First-principles data

crystal; space group; method; formation energy [eV/atom]
Sr2Lu2S5; Amm2; r2SCAN+rVV10; -2.38
orthorhombic La3Ru; Pnma, No. 62; DFT (r2SCAN); -0.25
monoclinic Co2TiO5; Cc, No. 9; r2SCAN+rVV10; -2.06
rhombohedral Sc2MnAl3; R-3m, No. 166; DFT (r2SCAN); -0.50
trigonal Zr2Mn2N; P-3m1, No. 164; r2SCAN+rVV10; -0.70
NaTiH4; P4/nbm; DFT (r2SCAN); -0.21
triclinic MgBeGa2Te5; P1, No. 1; DFT (r2SCAN); -0.54
tetragonal K2ICl2; I4/m, No. 87; DFT (r2SCAN); -1.71
CsSrTeCl; P4/nmm; DFT (r2SCAN); -2.10
Th2NiTe; Pnma; DFT (PBE); -0.71
orthorhombic KInBr4; Pnna, No. 52; r2SCAN+rVV10; -1.34
tetragonal KTlMnCl6; I-4, No. 82; r2SCAN+U; -1.38
triclinic K2Mn3V8O17; P1, No. 1; r2SCAN+U; -2.37
monoclinic Hg2Se; C2/c, No. 15; optB86b-vdW; -0.05
V2NiB2H; P4/mbm; DFT (r2SCAN); -0.55
tetragonal LiPdAuZn; I4/mmm, No. 139; r2SCAN+rVV10; -0.49